PBEsol on HSE06 geometries gives a S_O-H_i pair in baddeleyite-type hafnium dioxide (charge 0, spin 1/2, on the O site with 3 Hf at a mean 2.08 Å, about C1 symmetry, nucleus: Hf with 6 O at 2.05 to 2.26 Å, 1 H at 2.36 Å and 1 S at 2.57 Å, 2.36 Å from the atom with the most spin) (remark: this charge is never the stable one; the isotropic part lacks core polarization) a ¹⁷⁷Hf Fermi contact hyperfine interaction of -6.79 MHz and a ¹⁷⁷Hf anisotropic hyperfine parameter b (A∥ = a + 2b) of -0.49 MHz.